DFT results

amorphous MoO₃ surface (4.1 OH nm⁻²) representing the native oxide on Mo relative to the amorphous SiO₂ surface (4.1 OH nm⁻²), initial uptake of trichloro(cyclopentadienyl)hafnium with no inhibitor, gas-phase precursor at a pressure of 10 Pa by transition-state theory on optB88-vdW//r²SCAN+rVV10 (no better than guessing on published processes) (remark: r2SCAN+rVV10 missed its lab check on sticking probabilities; first steps on ideal surfaces, not a film's selectivity; one patch of a glass that a learned potential made; the slab has a lower form; this approach missed its lab check on selectivity; uptake on SiO2 may be too low) => log10(rate on oxidised Mo / rate on SiO₂) at 150 °C -1.1, log10(rate on oxidised Mo / rate on SiO₂) at 250 °C -0.6, log10(rate on oxidised Mo / rate on SiO₂) at 350 °C 0.0